crystal & theory & remark & result \\
\hline
the Σ41 (910)[001] symmetric tilt grain boundary in fcc Al & DFT (PBEsol) & the same calculation in r2SCAN missed its lab check; may depend on the cell's size & GB energy 0.492 J m-2 \\
the asymmetric 40.5° grain boundary (5 -14 3)/(-5 -13 6) (Σ23) in fcc Cu & DFT (PBEsol) & not checked against measurements & GB energy 1.1 J m-2 \\
Σ3 [1$\bar{1}$0] (110)/(114) asymmetrical tilt grain boundary in bcc tungsten & DFT (r2SCAN) & this method missed its lab check & GB energy 2.157 J m-2; interface excess volume per area 0.26 Å \\
the Σ41 (910)[001] symmetric tilt grain boundary in bcc Nb & RPBE & the same calculation in r2SCAN missed its lab check; may depend on the cell's size & GB energy 0.681 J m-2 \\